Computed values

Calculations on Cu2ZnSnSe2S2 in Fmm2 with r2SCAN, harmonic yield an RMS displacement of Sn along one axis at 298 K (r2SCAN) of 0.0968 Å.